Simulation summary

## europium oxysulfate (C2/c, #15)
r2SCAN+D3 results
energy of formation: -2.62 eV per atom